LAK with a full core hole on r2SCAN geometries predicts that an O atom (of a hydroxyl; neighbours Ga at 2.04 Å (which has 5 O), Ga at 2.07 Å (5 O), Zn at 2.13 Å (5 O); H at 0.974 Å; 0.97 Å from the defect) at interstitial H (charge +1; as a hydroxyl; nearest metals Ga at 2.3 Å, Zn at 2.4 Å, Ga at 2.5 Å, Ga at 2.9 Å and In at 3.3 Å) in amorphous InGaZnO_x (In/Ga/Zn molar ratio 2/1/2) (1 eV broadening, energy scale calibrated to ZnO's measured peak) (remark: such values missed their lab check; a learned potential made the glass; includes a lasting rearrangement of the glass) has an onset of the O K-edge absorption (where the cross-section reaches 0.25 Mb) of 534.13 eV, a centroid of the O K-edge absorption (over 528 to 548 eV) of 539.58 eV, a peak energy of the O K-edge absorption (1st of 3 peaks) of 536.2 eV, a peak energy of the O K-edge absorption (2nd of 3 peaks) of 540.5 eV and a peak energy of the O K-edge absorption (3rd of 3 peaks) of 544.5 eV.
hybrid DFT (HSE06) predicts that polar orthorhombic (Pca21) HfO2 with Ba on 6.25% of the cation sites and compensating vacancies on 3.12% of the O sites (stress-free, one quasi-random Hf30Ba2O62 cell, single domain, axis 1 the long one and 3 along the polarization as counted from fluorite) (remark: not checked against measurements) has an elastic constant C44 of 90 GPa, an elastic constant C55 of 72 GPa and an elastic constant C66 of 102 GPa.
DFT (PBEsol) gives non-polar orthorhombic Hf0.5Zr0.5O2 (space group Pbcn) co-doped with 3.12 cat.% La and 3.12 cat.% Ta (stress-free, one quasi-random Hf15Zr15LaTaO64 cell) (remark: not checked against measurements) an energy relative to the polar Pca21 phase of 71.3 meV per formula unit.
r2SCAN+rVV10 gives α-cristobalite SiO2(101) with a single-silanol density of 4.9 nm⁻², after 1.2 nm⁻² of OH were swapped for F (1.63 nm² cell) a number of broken back bonds in the cell of 0.0.
CCSD(T)//PBE0-D3(BJ) gives the gas-phase reaction Ge2H6 + NH3 → GeH3(NH2) + GeH4 (remark: not checked against measurements; the barrier from the reactants' complex may be much higher) an activation enthalpy at 298 K (one step, from separated reactants) of 187.2 kJ/mol.
transition-state theory on rev-vdW-DF2//r2SCAN+rVV10 predicts that the reaction SiH2Cl* → SiH2* + Cl* (further dissociation; following SiH2Cl2 → SiH2Cl* + Cl*; the grafted Si is bonded to three Ru of the surface) on bare Ru(0001) (1.01 nm² cell) (remark: not checked against measurements; a ligand had already left the adsorbed group, unlike in the equation; the starting fragment isn't quite the equation's) has a log10 of the rate constant of crossing the barrier in s⁻¹ (100 °C) of 8.8, a log10 of the rate constant of crossing the barrier in s⁻¹ (200 °C) of 9.1, a log10 of the rate constant of crossing the barrier in s⁻¹ (300 °C) of 9.3 and a log10 of the rate constant of crossing the barrier in s⁻¹ (400 °C) of 9.5.
rev-vdW-DF2 predicts that the TiI4* + AlCl2* ⟶ AlCl2I* + TiI3* step at the Al-terminated γ-TiAl (110) slab (remark: this method puts whole depositions too far uphill; an adsorbed state has a lower form, perhaps behind a barrier) has a reaction energy (each species adsorbed separately) of -1.51 eV.
hybrid DFT (HSE06) predicts that Al on Ti's site in tetragonal SrTiO3 (I4/mcm) (charge 0, spin 1/2, about C1 symmetry, nucleus: Ti with 6 O at 1.82 to 2.16 Å, 2.16 Å from the atom with the most spin) (remark: this charge is never the stable one; some of the distortion may be the host's own) has a principal ⁴⁷Ti hyperfine value (smallest in size) of 2.09 MHz, a principal ⁴⁷Ti hyperfine value (middle in size) of 2.51 MHz, a principal ⁴⁷Ti hyperfine value (largest in size) of 2.69 MHz and a core-polarization part of the isotropic ⁴⁷Ti hyperfine coupling of -0.87 MHz.
ωB97M-V without VV10//ωB97X-D3(BJ) predicts that gaseous Zr(NEtMe)4 (name: tetrakis(ethylmethylamido)zirconium (TEMAZ)) has a dipole moment of 0.13 D.
r2SCAN-D4//ωB97X-D3(BJ) gives the gas-phase dissociation Si(SiMe3)Cl2 → SiCl2 + SiMe3 (remark: not checked against measurements) a bond dissociation energy at 0 K of 1.92 eV.
RPBE on r2SCAN geometries gives interstitially incorporated La in amorphous Ta36Si14N50 (relaxed from the largest voids, mean over sites) (remark: not checked against measurements; a learned potential made the glass; the glass settled further at some sites) a solution energy (against bulk La) of -1.22 eV.
DFT-LDA predicts that the NbOI2-type NbOBr2 monolayer (relaxed from a polar start) (remark: not checked against measurements; it has no polar well) has a valence band maximum relative to the vacuum above of -5.858 eV and a conduction band minimum relative to the vacuum above of -5.179 eV.
r2SCAN+rVV10 predicts that a polar o-phase (Pca21) HfO2 (011) film with 8 layers of metal ions and vacuum on both sides (polar axis c, 1×2 cell, with 1 × (OH⁻ added on the positive face and H⁺ added on the negative face) per 74 Å² cell) (remark: not checked against measurements) has a spacing between cation layers 1 and 2 (counted from the polarization's positive face) of 1.353 Å, a spacing between cation layers 2 and 3 (counted from the polarization's positive face) of 2.006 Å, a spacing between cation layers 3 and 4 (counted from the polarization's positive face) of 1.699 Å, a spacing between cation layers 4 and 5 (counted from the polarization's positive face) of 1.853 Å, a spacing between cation layers 5 and 6 (counted from the polarization's positive face) of 1.705 Å and a spacing between cation layers 6 and 7 (counted from the polarization's positive face) of 1.911 Å.
rev-vdW-DF2 gives the reaction 3 MoH2Cp2(g) + SiH3N(CH3)2(g) → Mo3Si(s) + 6 CpH(g) + CH3NCH2(g) + 2 H2(g) (remark: this method missed its lab check, putting depositions too far uphill) an electronic reaction energy of 0.67 eV, a reaction free energy with each gas at 1 bar (200 °C) of -3.07 eV, a reaction free energy with each gas at 1 bar (300 °C) of -3.85 eV and a reaction free energy with each gas at 1 bar (400 °C) of -4.60 eV.
rev-vdW-DF2 predicts that HfCl4 on the bare (010) surface of orthorhombic NiSi (Pnma, b the shortest lattice parameter) (coverage 0.89 per nm², intact) (remark: may include a relaxation of the slab itself; the thin slab distorts; the surface is metastable, as it has a lower form) has a shortest bond from adsorbate Hf to surface Ni of 2.44 Å.
ωB97M-V//r2SCAN+rVV10 gives the reaction La* + F* + SiCl4(g) → LaCl* + SiFCl3(g) at a top La atom (originally bonded to 9 F) on LaF3(0001) (1.33 nm² cell) (remark: not checked against measurements) a reaction energy of the ligand's uptake of -0.74 eV.